AcAl$_3$S$_6$ (R3); time-dependent LDA; main EELS peak energy (TDDFT) 19.7 eV